Calculated properties

monoclinic K3TbF6 (P21/c, No. 14) was studied in GGA-PBE, where its crystallographic density Dx equals 3.29 g/cm3 and its decomposition energy (negative if stable) equals 3 meV per atom.
rhombohedral Hf3Se (R3m, No. 160) was studied in r²SCAN, where its crystallographic density Dx equals 11.99 g/cm3, its decomposition energy (negative if stable) equals 109 meV per atom, its cohesive energy per atom equals 5.99 eV atom⁻¹ and its density of states at the Fermi level equals 0.67 per eV per atom.
Tl4Cr8O23(O2) (Cm) was studied in r²SCAN+U, where its crystallographic density Dx equals 4.66 g/cm3 and its decomposition energy (negative if stable) equals 43 meV per atom.
Within GGA-PBE, TaWOs6 (P63/mmc) is found to have a crystallographic density Dx of 20.94 g/cm3, a decomposition energy (negative if stable) of 19 meV per atom, a cohesive energy per atom of 8.45 eV atom⁻¹ and a density of states at the Fermi level of 0.92 per eV per atom.
Within r²SCAN+rVV10, orthorhombic ZrBrCl2 (Pmmn, No. 59) is found to have a crystallographic density Dx of 3.59 g/cm3, a decomposition energy (negative if stable) of 4 meV per atom and a cohesive energy per atom of 4.46 eV atom⁻¹.
Within r²SCAN, CaWO4 (P2/c) is found to have a crystallographic density Dx of 6.27 g/cm3, a decomposition energy (negative if stable) of 32 meV per atom and a cohesive energy per atom of 6.41 eV atom⁻¹. In experiments on CaWO4 (scheelite, I41/a), the density is 6.06 g/cm³ (298 K).
cubic Ra2UZrO6 (Fm-3m, No. 225) was studied in r²SCAN+U, where its crystallographic density Dx equals 8.74 g/cm3 and its decomposition energy (negative if stable) equals 4 meV per atom.
Within r²SCAN, monoclinic WCl5 (C2/m, No. 12) is found to have a crystallographic density Dx of 3.61 g/cm3, a decomposition energy (negative if stable) of 0 meV per atom and a cohesive energy per atom of 3.46 eV atom⁻¹.
cubic ordered Na0.25Li0.75Cl (P-43m, No. 215) was studied in GGA-PBE, where its crystallographic density Dx equals 1.66 g/cm3, its decomposition energy (negative if stable) equals 33 meV per atom and its cohesive energy per atom equals 3.29 eV atom⁻¹.
Within r²SCAN+U, monoclinic CuFeOF3 (C2/m, No. 12) is found to have a crystallographic density Dx of 4.76 g/cm3 and a decomposition energy (negative if stable) of 71 meV per atom.
MnTiF6 (R-3) was studied in r²SCAN, where its crystallographic density Dx equals 3.27 g/cm3, its decomposition energy (negative if stable) equals -69 meV per atom and its cohesive energy per atom equals 5.07 eV atom⁻¹. Experiment gives MnTiF6 (VF3 type, R-3c) a density of 3.09 g/cm³ (powder, X-ray density).
Within r²SCAN+U, rhombohedral FeAlO3 (R32, No. 155) is found to have a crystallographic density Dx of 4.65 g/cm3 and a decomposition energy (negative if stable) of 39 meV per atom.
Within r²SCAN, monoclinic GePN3 (P21, No. 4) is found to have a crystallographic density Dx of 4.05 g/cm3, a decomposition energy (negative if stable) of 24 meV per atom and a cohesive energy per atom of 4.60 eV atom⁻¹.
SrCa3Pb2 (Pn-3m) was studied in r²SCAN, where its crystallographic density Dx equals 4.49 g/cm3, its decomposition energy (negative if stable) equals 59 meV per atom and its cohesive energy per atom equals 2.96 eV atom⁻¹.
Within GGA-PBE, cubic LiYFeH6 (F-43m, No. 216) is found to have a crystallographic density Dx of 3.58 g/cm3, a decomposition energy (negative if stable) of -114 meV per atom and a cohesive energy per atom of 3.20 eV atom⁻¹.
Within r²SCAN, KMnSbCl6 (P312) is found to have a crystallographic density Dx of 2.64 g/cm3, a decomposition energy (negative if stable) of 21 meV per atom and a cohesive energy per atom of 3.10 eV atom⁻¹.
Within r²SCAN+rVV10, orthorhombic BiCuSBr2 (Cmcm, No. 63) is found to have a crystallographic density Dx of 6.58 g/cm3, a decomposition energy (negative if stable) of 60 meV per atom and a cohesive energy per atom of 3.07 eV atom⁻¹.
orthorhombic Tl2Cu2SiSe4 (Ibam, No. 72) was studied in r²SCAN+rVV10, where its crystallographic density Dx equals 7.01 g/cm3 and its cohesive energy per atom equals 3.59 eV atom⁻¹.
Gd2CuAl (Fm-3m) was studied in GGA-PBE, where its crystallographic density Dx equals 7.21 g/cm3, its decomposition energy (negative if stable) equals 61 meV per atom, its cohesive energy per atom equals 3.85 eV atom⁻¹ and its density of states at the Fermi level equals 0.99 per eV per atom.
triclinic K3BiO4 (P-1, No. 2) was studied in GGA-PBE, where its crystallographic density Dx equals 4.06 g/cm3, its decomposition energy (negative if stable) equals -47 meV per atom and its cohesive energy per atom equals 3.50 eV atom⁻¹.
NaSi2As2 (C2/m) was studied in r²SCAN, where its crystallographic density Dx equals 3.33 g/cm3 and its cohesive energy per atom equals 3.53 eV atom⁻¹.
Within r²SCAN, trigonal LaTiO2N (P-3m1, No. 164) is found to have a crystallographic density Dx of 6.28 g/cm3, a decomposition energy (negative if stable) of 44 meV per atom and a cohesive energy per atom of 6.77 eV atom⁻¹.
monoclinic ZnFe2(AsO4)2(OH)2 (P21/c, No. 14) was studied in r²SCAN+U, where its crystallographic density Dx equals 4.32 g/cm3 and its decomposition energy (negative if stable) equals -15 meV per atom.
tetragonal Ag2HgI4 (I-4, No. 82) was studied in GGA-PBE, where its crystallographic density Dx equals 5.47 g/cm3, its decomposition energy (negative if stable) equals -6 meV per atom and its cohesive energy per atom equals 1.79 eV atom⁻¹. As measured, Ag2HgI4 (I-4) has a density of 6.1 g/cm³ (298 K).